Calculated properties

Al3NiCo2 (space group No. 65) by HSE06 → theoretical Eg 0.0 eV